## Al_Co defect 0.1 Å beneath the Co/Si-terminated (100) surface of CoSi
r²SCAN+rVV10 on rescaled rev-vdW-DF2 geometries results
remark: the same calculation in rev-vdW-DF2 missed its lab check on pure metals; the slab may have a lower magnetic state; the clean slab may be magnetic
Al_Co defect formation energy (μ_Al from solid Al, μ_Co from ferromagnetic bulk Co): 0.17 eV

## clean (101̄0) surface of wurtzite ZnO, N atom (in C9H24HfN3; bonded to 2 C and Hf) of the adsorbed product of the step Hf(NEtMe)4 → Hf(NEtMe)3* + NEtMe*, coverage 0.75 per nm²
HSE06 ΔSCF on r²SCAN+rVV10 geometries results
remark: its lab check passed, but had no case like this; the product may have lower forms
N 1s core ionization energy (relative to the vacuum level of the surface with no adsorbate, calibrated using one experimental peak): 402.84 eV

## model 4 of the polar SiO₂/4H-SiC interfaces, Si atom (bonded to 4 C at 1.88 to 1.89 Å; 6.4 Å into the 4H-SiC from the interface at the C face (000-1) of 4H-SiC) in a stack
PBEsol ΔSCF on HSE06 geometries results
remark: atoms' shifts narrowly missed their lab check; one small model of the interface; the frozen core made Si's shifts 12% too large in test molecules
Si 2p binding energy shift relative to the average inside the 4H-SiC: 0.01 eV
Si 2p core-level shift in the initial-state approximation with respect to the average line inside the 4H-SiC: 0.01 eV
electronic relaxation contribution to the Si 2p BE shift from the average over interior silicon atoms of the 4H-SiC: 0.00 eV

## bare (0001) surface of α-Al₂O₃, reacted CF3COOH (split into C2F3O2 (on Al) and H (on O)), coverage 0.73 per nm²
r²SCAN on r²SCAN+rVV10 geometries results
remark: other products may be lower
change in vacuum level on adsorption (after minus before): 0.36 eV